AlBN2 (space group R3m) (using the GaBN2 cell parameters) was studied in QSGW, where its theoretical minimum direct band gap equals 6.305 eV.